CdAsTe3 (space group C2/m, #12) was studied in PBE+D3(BJ), where its minimum distance from As to its nearest neighbors equals 2.531 angstrom and its distance from As to its farthest first-shell neighbor equals 2.571 angstrom.
K5SnAs3 (space group P21/c, #14) was studied in DFT-PBEsol, where its minimum distance from As to its nearest neighbors equals 2.633 angstrom and its distance from As to its farthest first-shell neighbor equals 2.721 angstrom.
In4NPAs2 (space group Cm, #8) was studied in DFT-PBEsol, where its minimum distance from As to its nearest neighbors equals 2.557 angstrom and its distance from As to its farthest first-shell neighbor equals 2.682 angstrom.
TaNbAsP (space group Cm) was studied in DFT-PBE, where its minimum distance from As to its nearest neighbors equals 2.608 angstrom and its distance from As to its farthest first-shell neighbor equals 2.629 angstrom.
ordered In0.25Al0.75As (space group P2/m, #10) was studied in DFT-r2SCAN, where its minimum distance from As to its nearest neighbors equals 2.569 angstrom and its distance from As to its farthest first-shell neighbor equals 2.831 angstrom.
Ga5P2As2Sb (space group Cm) was studied in DFT-PBEsol, where its minimum distance from As to its nearest neighbors equals 2.442 angstrom and its distance from As to its farthest first-shell neighbor equals 2.467 angstrom.
Ga8PAs7 (space group Cm) was studied in DFT-PBE, where its minimum distance from As to its nearest neighbors equals 2.477 angstrom and its distance from As to its farthest first-shell neighbor equals 2.498 angstrom.
In8N7As (space group Cm, #8) was studied in DFT-PBE, where its minimum distance from As to its nearest neighbors equals 2.525 angstrom and its distance from As to its farthest first-shell neighbor equals 2.587 angstrom.
Ga5AlP3As3 (space group Pm, #6) was studied in DFT-PBE, where its minimum distance from As to its nearest neighbors equals 2.462 angstrom and its distance from As to its farthest first-shell neighbor equals 2.488 angstrom.
ordered In0.4Al0.6As (space group C2, #5) was studied in DFT-PBEsol, where its minimum distance from As to its nearest neighbors equals 2.456 angstrom and its distance from As to its farthest first-shell neighbor equals 2.635 angstrom.
Within DFT-PBEsol, FeAs4 (space group C2/c, #15) is found to have a minimum distance from As to its nearest neighbors of 2.301 angstrom and a distance from As to its farthest first-shell neighbor of 2.550 angstrom.
MgVAsO6 (space group Cm, #8) was studied in DFT-r2SCAN, where its minimum distance from As to its nearest neighbors equals 1.651 angstrom and its distance from As to its farthest first-shell neighbor equals 1.868 angstrom.
Within DFT-PBE, Cu2As2O7 (space group C2, #5) (remark: not the ground state) is found to have a minimum distance from As to its nearest neighbors of 1.682 angstrom and a distance from As to its farthest first-shell neighbor of 1.766 angstrom.
Within rev-vdW-DF2, Sn4AsF4Cl (space group Cm, #8) is found to have a minimum distance from As to its nearest neighbors of 2.684 angstrom and a distance from As to its farthest first-shell neighbor of 2.810 angstrom.
ordered In0.2Ga0.8As0.5Sb0.5 (space group Cm, #8) was studied in DFT-PBEsol, where its minimum distance from As to its nearest neighbors equals 2.430 angstrom and its distance from As to its farthest first-shell neighbor equals 2.626 angstrom.
Within DFT-PBE, ordered Hf0.5Zr0.5AsP (space group Pm, #6) is found to have a minimum distance from As to its nearest neighbors of 2.561 angstrom and a distance from As to its farthest first-shell neighbor of 2.950 angstrom.
Within PBE+D3(BJ), Zn2AsBr (space group P2, #3) is found to have a minimum distance from As to its nearest neighbors of 2.374 angstrom and a distance from As to its farthest first-shell neighbor of 2.532 angstrom.
GaAlAsP (space group Pm) was studied in DFT-PBEsol, where its minimum distance from As to its nearest neighbors equals 2.433 angstrom and its distance from As to its farthest first-shell neighbor equals 2.441 angstrom.
Within DFT-PBE, ordered NbAs0.5P0.5 (space group Pc, #7) is found to have a minimum distance from As to its nearest neighbors of 2.585 angstrom and a distance from As to its farthest first-shell neighbor of 2.612 angstrom.
Within DFT-PBE, ordered AlP0.5As0.5 (space group Pm, #6) is found to have a minimum distance from As to its nearest neighbors of 2.445 angstrom and a distance from As to its farthest first-shell neighbor of 2.479 angstrom.
Within DFT-r2SCAN, ordered InP0.6As0.4 (space group Cm, #8) is found to have a minimum distance from As to its nearest neighbors of 2.626 angstrom and a distance from As to its farthest first-shell neighbor of 2.640 angstrom.
Within DFT-r2SCAN, ordered Ga0.75Al0.25P0.25As0.75 (space group Cm, #8) is found to have a minimum distance from As to its nearest neighbors of 2.436 angstrom and a distance from As to its farthest first-shell neighbor of 2.469 angstrom.
Within DFT-r2SCAN, Li2AsPS6 (space group Cm) is found to have a minimum distance from As to its nearest neighbors of 2.102 angstrom and a distance from As to its farthest first-shell neighbor of 2.266 angstrom.
In4Al2N4AsP (space group Cm) was studied in DFT-r2SCAN, where its minimum distance from As to its nearest neighbors equals 2.363 angstrom and its distance from As to its farthest first-shell neighbor equals 2.570 angstrom.